First-principles data

Q: What does SevenNet-l3i5 (machine-learned potential) give for CoNi3Ge2Si2 (Pm)?
A: The formation energy per atom is -0.41 eV per atom.

Task: estimate the DFT (LDA) result for RuTiV2O8 (Imm2, #44).
Answer: formation energy per atom -2.55 eV per atom

Q: What does PBE+D3(BJ) give for In6SbAs5 (P3m1, #156)?
A: The formation energy per atom is -0.13 eV per atom.

Q: What does DFT-PBE give for perovskite-type RbNbO3 (Amm2) (remark: doubtful: it includes the strain energy of another functional's geometry)?
A: The formation energy per atom is -2.54 eV per atom.

Task: estimate the PET-OMat-S (machine-learned potential) result for CdHgSSe (R3m).
Answer: formation energy per atom -0.38 eV per atom

Task: estimate the rev-vdW-DF2 result for PbSi3C3Sn (P3m1).
Answer: formation energy per atom 0.21 eV per atom

Task: estimate the AM05 result for La4BiSb (Cmmm, #65) (remark: doubtful: it includes the strain energy of another functional's geometry).
Answer: formation energy per atom -0.83 eV per atom

Task: estimate the LAK result for yttrium monoaluminate (YAlO3) (Imma, #74) (remark: doubtful: it includes the strain energy of another functional's geometry).
Answer: formation energy per atom -3.64 eV per atom
When YAlO3 (perovskite, Pnma) is measured, the formation enthalpy is -1813.4 kJ/mol (298 K).

Q: What does DFT-PBE give for ordered Sn0.75Si0.25O2 (C2, #5) (remark: doubtful: it includes the strain energy of another functional's geometry)?
A: The formation energy per atom is -1.79 eV per atom.

Task: estimate the DFT (LDA) result for Sr3Ti2ZrO9 (P4/mmm).
Answer: formation energy per atom -3.79 eV per atom

Task: estimate the DFT-PBEsol result for anti-Ruddlesden-Popper Ba4Sb2O.
Answer: formation energy per atom -1.68 eV per atom

Q: What does DFT-r2SCAN give for Fe2PtNi5 (Pmmm, #47) (remark: doubtful: it includes the strain energy of another functional's geometry)?
A: The formation energy per atom is -0.17 eV per atom.

Q: What does PBE+D3(BJ) give for zirconium(IV) selenide (ZrSe2) (Fm-3m, #225)?
A: The formation energy per atom is -1.04 eV per atom.

Task: estimate the DFT-PBEsol result for Ba2HfZrO6 (P4/mmm, #123).
Answer: formation energy per atom -3.47 eV per atom

Task: estimate the SevenNet-l3i5 (machine-learned potential) result for BaZrPb2O7 (Imma, #74).
Answer: formation energy per atom -1.81 eV per atom

Task: estimate the SevenNet-0 (machine-learned potential) result for ordered Ge0.25Si0.75O2 (C2/m, #12).
Answer: formation energy per atom -2.38 eV per atom

Q: What does DFT-PBEsol give for ordered ZrIn1.5Al1.5 (P-4m2, #115) (remark: doubtful: it includes the strain energy of another functional's geometry)?
A: The formation energy per atom is -0.30 eV per atom.

Q: What does DFT-r2SCAN give for Nb4RuAlC2 (P-3m1, #164)?
A: The formation energy per atom is -0.53 eV per atom.

Task: estimate the PET-OMat-S (machine-learned potential) result for GdSn3 (P4/mmm, #123).
Answer: formation energy per atom -0.49 eV per atom
In the lab, GdSn3 (AuCu3 type, Pm-3m) shows a formation enthalpy of -49.65 kcal/mol.

Q: What does DFT-PBE give for YLaAl2Si2 (Imm2, #44)?
A: The formation energy per atom is -0.65 eV per atom.

Task: estimate the DFT-PBE result for TaNbO5 (Pmm2, #25).
Answer: formation energy per atom -2.74 eV per atom

Task: estimate the DFT-PBE result for ordered AlP0.5Sb0.5 (P-4m2, #115).
Answer: formation energy per atom -0.32 eV per atom

Task: estimate the DFT-PBEsol result for AuBiTeSe (R3m, #160).
Answer: formation energy per atom -0.12 eV per atom

Q: What does AM05 give for Ti8N5 (P-4m2, #115) (remark: doubtful: it includes the strain energy of another functional's geometry)?
A: The formation energy per atom is -1.68 eV per atom.